Simulation summary

When Ca₂Pt₂Ge [C2/c, monoclinic] (r2SCAN-relaxed structure, b < c < a) is calculated with PBEsol + Boltzmann transport with a constant relaxation time (remark: the same calculation in r2SCAN missed its lab check on Hall coefficients for a constant mean free path; the mean Hall coefficient's sign depends on the scattering that is assumed; so anisotropic that a polycrystal's value can lie far from the mean), the direction-averaged ordinary low-field Hall coefficient RH at 295 K (negative for electrons) is 0.128 ×10⁻¹⁰ m³/C.
We ran PBEsol + Boltzmann transport with a constant mean free path on Li₂CdGe [Fm3̄m, cubic] (structure optimized with r2SCAN) (remark: the same calculation in r2SCAN missed its lab check; the lattice has imaginary phonons at 295 K in one or more functionals; the mean Hall coefficient's sign depends on the scattering that is assumed) and found that its low-field Hall coefficient R0 at T = 295 K is 1.03 ×10⁻¹⁰ m³/C.